Computed values

formula & case & theory & shortest Al(adsorbate)-Cl(surface) bond length [Å] & maximum adsorption-induced Al–Cl bond length change [Å] \\
\hline
AlCl₃ adsorbed on chlorinated m-HfO₂(1̄11) (2.3 nm⁻² terminal Cl, 6.9 nm⁻² bridging Cl) & coverage 0.76 × 10¹⁴ cm⁻², molecular state & r²SCAN+rVV10 & 2.33 & 0.055 \\